Simulation summary

formula & space group & system & functional & remark & result \\
\hline
RaCa2Sb2 & P-3m1 & (10-11) surface, 11.9 Å film & r2SCAN meta-GGA & - & ionisation energy 3.5 eV \\
CaLa$_3$Se$_4$ & Pm-3m & Se$_\text{Ca}^{0}$ center, 32-atom cell & r2SCAN meta-GGA & - & mean outward displacement of first-shell atoms from the defect site 0.249 angstrom; maximum host-atom displacement 0.591 angstrom \\
(10-10) LaNi$_2$ScSn$_2$ surface & P-3m1 & 3.8 Å film & HSE03 & - & calculated VBM–CBM gap 0.0 eV \\
AgAu$_3$Sb$_4$Te$_4$ & Cm & - & PET-OMat-S (machine-learned potential) & doubtful: it relaxed to a cell whose proportions differ from the given one's by over 8% & polycrystalline transverse sound velocity 1.342 km s⁻¹; Debye characteristic temperature from elastic data 144.4 K \\
Hf$_5$Si$_3$ & P6$_3$/mcm & Pb$_\text{Si}$ center, 1 in 12 & HSE06 hybrid DFT & - & mean density of states in a window of roughly ±0.4 eV centred on E$_F$ 0.373 states/eV per atom \\
FeSi2 & P4/mmm & Nb substituting for Si, 1 in 16 & mBEEF & - & substitution energy E$_{sub}$ 1.4 eV \\
As$_4$BGa$_4$Sb & R3m & Sb$_\text{As}^{0}$ center (site 3 of 4), 40-atom cell, from the pure elements & PET-OMat-S (machine-learned potential) & - & ΔE$_f$ 0.7 eV \\
AlCuPdZn & P4mm & Vac$_\text{Zn}^{0}$ center, 32-atom cell, from the pure elements & r2SCAN meta-GGA & - & ΔE$_f$ 1.3 eV \\
(10-10) Al$_3$Ge$_2$PtY$_3$ surface & P-62m & 6.0 Å film & r2SCAN meta-GGA & - & work function φ 3.2 eV \\
lanthanum diselenide & C2/m & Vac$_\text{La}^{0}$ center, 24-atom cell & r2SCAN meta-GGA & - & mean outward displacement of first-shell atoms from the defect site -0.018 angstrom; maximum host-atom displacement 0.161 angstrom \\
(110) AgInPtSc surface & F-43m & 7.0 Å film & r²SCAN+SOC & - & calculated VBM–CBM gap 0.0 eV \\
BaScSi & P4/nmm & - & r2SCAN meta-GGA & - & mean density of states in a window of roughly ±0.2 eV centred on E$_F$ 0.953 states/eV per atom \\
(100) Pd$_2$Si$_2$Y surface & I4/mmm & 8.2 Å film & DFT (PBEsol) & - & work function φ 4.4 eV \\
BrF$_3$Fr$_6$H$_2$ & Cm & - & HSE06 hybrid DFT & - & avg. distance from F to its 6 NNs 3.222 angstrom; avg. distance from Br to its 6 NNs 3.579 angstrom \\
As$_2$CuZr$_6$ & - & slab cut parallel to the (10-10) plane, about 13 Å thick (on the ordered crystal's own axes), with Hf for the outermost Zr & DFT (PBEsol) & - & mean density of states in a window of roughly ±0.2 eV centred on E$_F$ 0.951 states/eV per atom \\
Al3BNP3 & Cm & (010) surface, 7.0 Å film & DFT (PBEsol) & - & ionisation energy 5.4 eV \\
Y5SiSe5 & C2/m & (100) surface, 6.1 Å film & DFT-LDA & doubtful: it includes the strain energy of another functional's geometry & surface energy 1.5 J/m2 \\
Pu2Pt & Pnma & - & optPBE-vdW & - & magnetization M 3.8 Bohr magnetons per atom \\
(010) GaInSrZn$_2$ surface & Imm2 & 8.7 Å film & DFT (PBEsol) & - & mean density of states in a window of roughly ±0.2 eV centred on E$_F$ 0.465 states/eV per atom \\
(100) GaInS$_2$ surface & C2/c & 11.7 Å film & MGGAC & - & ionisation energy 5.5 eV \\
(010) GeSiSn$_2$ surface & P2$_1$/m & 8.6 Å film, hydrogen-capped & r2SCAN meta-GGA & - & ionisation energy 4.7 eV \\
NiTi$_3$ & - & slab cut parallel to the (001) plane, about 8 Å thick, with Pt for the outermost Ni & r2SCAN meta-GGA & doubtful & work function φ 4.1 eV \\
(100) InMg$_2$NaSe$_4$ surface & I-42m & 15.6 Å film & r²SCAN+D3(BJ) & - & surface energy 0.8 J/m2 \\
BiPt$_2$Te$_3$ & P-3m1 & Te$_\text{Bi}^{0}$ center, 36-atom cell & AM05 & - & mean density of states in a window of roughly ±0.4 eV centred on E$_F$ 0.425 states/eV per atom \\